one H2 molecule on free-standing pristine hexagonal bilayer SiO2, at the transition state for passing through by r2SCAN+rVV10 => mean in-plane outward displacement of the nearest O atoms from the guest (pore widening) 0.02 angstrom, mean in-plane outward displacement of the nearest Si atoms from the guest (pore widening) 0.01 angstrom
a-HfO₂ with 6.7 OH per nm², modified by swapping OH for F at 5.0 per nm², recoil ejection of HfF from the surface, kick along the outward normal to the group HfF as a whole with ligands that it shared with its neighbours, which has 5 Hf-O and 1 F-Hf bonds to the surface and whose Hf lies 4.36 Å below the highest atom, 1.19 nm² cell at 0 K by r2SCAN molecular dynamics (remark: not checked against measurements; a learned potential made the glass) => estimated residual outward kinetic energy of HfF₂O after escape, for a recoil energy of 28.18 eV 2.02 eV